Formula	Space group	Case	Method	net magnetization [Bohr magnetons per atom]	expt.
Co2InNi	Cmmm	on the lattice of Co2PdNi	DFT-PBEsol	0.69	-
H2CoO2	P-3m1	(0001) biaxial strain, ε = -0.5%	DFT (r2SCAN)	0.60	-
CaVS3	P4mm	ferromagnetic	DFT-PBE	0.20	-
Li7Mn4IrO12	C2	-	DFT-PBEsol	0.58	-
ZrMn6Al3As3	P-6m2	-	TPSS	0.91	-
WVS2Te2	P3m1	using the WMoS2Te2 cell parameters	rVV10	0.13	-
CoFe	Cmmm	(001) biaxial strain, ε = -2%	revPBE	2.22	unstrained CoFe (Pm-3m): saturation moment per atom 2.5 μB (0 K)
Li2Ni3NbO8	P6_3mc	-4.5% biaxial strain parallel to (0001), zero out-of-plane strain	DFT-PBE	0.21	-
Ni3Fe	R-3m	-	optB86b-vdW	1.05	Fe0.25Ni0.75 (Pm-3m): saturation moment per atom 1.22 μB (single crystal, 300 K, atomically ordered, volume magnetization)
HfMo2ReS8	P3m1	using the TiMo2ReS8 cell parameters	PBE+D3(BJ)	0.05	-
FePtNi	P3m1	(0001) biaxial strain, ε = +1%	DFT (LDA)	1.22	-
FeCoB	Ima2	-	DFT (LDA)	0.90	-